First-principles data

RhPtSn2 in P-3m1 | DFT-r2SCAN | average net Bader charge per Rh atom -0.65 e | average net Bader charge per Pt atom -0.99 e | average net Bader charge per Sn atom 0.82 e
Rh2Zn in C2/m | DFT-r2SCAN | average net Bader charge per Rh atom -0.22 e | average net Bader charge per Zn atom 0.45 e
Sr8In2Sn in C2/m | DFT-r2SCAN | average net Bader charge per Sr atom 1.10 e | average net Bader charge per In atom -2.95 e | average net Bader charge per Sn atom -2.90 e
MgGaSn in I4mm | DFT-r2SCAN | average net Bader charge per Mg atom 1.45 e | average net Bader charge per Ga atom -0.81 e | average net Bader charge per Sn atom -0.63 e
ernstburkeite (C2H30MgO18S2) | r2SCAN+rVV10 | average net Bader charge per Mg atom 1.78 e | average net Bader charge per H atom 0.53 e | average net Bader charge per C atom -0.18 e | average net Bader charge per O atom -1.33 e | average net Bader charge per S atom 3.35 e
LiSr4Mo3O12 in Im-3m | r2SCAN+U | average net Bader charge per Li atom 0.91 e | average net Bader charge per Sr atom 1.66 e | average net Bader charge per Mo atom 2.64 e | average net Bader charge per O atom -1.29 e
Ti3NS3 in P21/m | DFT-r2SCAN | average net Bader charge per Ti atom 1.70 e | average net Bader charge per N atom -1.90 e | average net Bader charge per S atom -1.07 e
K2CeCu2Se4 in C2/m | r2SCAN+rVV10 | average net Bader charge per K atom 0.80 e | average net Bader charge per Ce atom 1.80 e | average net Bader charge per Cu atom 0.37 e | average net Bader charge per Se atom -1.03 e